We ran PET-OMat-S (machine-learned potential) on cubic ordered Cs₀.₅K₀.₅ (space group Pm3̄m, #221) (under biaxial strain of -2% in the (001) plane) and found that its energy relative to the unstrained structure is -0.766 meV per atom and its average in-plane stress (tensile positive) is 0.023 GPa.

When trigonal zinc silicon nitride (space group P3m1, #156) (external pressure of 6 GPa) is calculated with LDA, the calculated band-gap energy is 1.16 eV.